Computed values

Compound & Symmetry & Case & Theory & Result & measured \\
\hline
eulytite-type Bi4Ge3O12 & - & - & HSE06 & calculated Eg (direct) 5.04 eV; calculated band-gap energy (incl. SOC) 4.55 eV; ρ_calc 6.94 g/cc; energy above the convex hull of competing phases -35 meV atom⁻¹ & band gap 4.1 eV (eulytite, 298 K, approximate value), density 7.13 g/cm³ (cubic) \\
VS3 & Pnnm & - & r²SCAN & E_form -0.7 eV/atom & - \\
Tb4PtGa12 & Im-3m & - & PBEsol, Reuss's bound at 300 K & Reuss lower bound on the bulk modulus at T = 300 K from GGA-PBEsol 85.9 GPa & - \\
NdBiBr & P4/nmm & (211) surface & r²SCAN+rVV10 & surface energy per unit area 0.4 J/m^2 & - \\